First-principles data

SSb (space group #164) (same cell size and shape as BiS) was studied in LDA, where its D(E) averaged from about 0.4 eV below to about 0.4 eV above EF equals 0.151 states/eV per atom.